| Formula | Space group | Functional | Remark | Highest optical phonon frequency at Γ [cm-1] |
|---|---|---|---|---|
| FrRb2Au3Sb2 | R-3m | r2SCAN+rVV10 | without LO-TO splitting | 188 |